Task: estimate the WC result for monoclinic intermetallic Ta5Cu (C2/m).
Answer: average DOS within approximately ±0.2 eV of the Fermi level 0.829 states/eV per atom

Task: estimate the HSE06 result for tetragonal intermetallic LaRhGa5 (P4/mmm).
Answer: average DOS within approximately ±0.2 eV of the Fermi level 0.275 states/eV per atom

Q: What does r²SCAN+SOC give for trigonal ordered Sn0.125Ge0.125Si0.75 (P3m1)?
A: The average DOS within approximately ±0.2 eV of the Fermi level is 0.055 states/eV per atom.

Task: estimate the HSE06 result for tetragonal intermetallic V2Pd (P4/nmm).
Answer: average DOS within approximately ±0.2 eV of the Fermi level 0.626 states/eV per atom